{"formula": "reaction AlH2(acac)* → AlH(acac)* + H* on Al-terminated NiAl(100)", "case": "acac: acetylacetonate", "xc": "rev-vdW-DF2", "transition-state Al–H bond length for the bond being broken [angstrom]": 3.55, "absolute value of the transition-state imaginary frequency, frozen slab [1/cm]": 338, "Bader charge on the adsorbate in the transition state (net) [e]": -2.42, "change in forward activation energy on including zero-point energy [eV]": -0.05}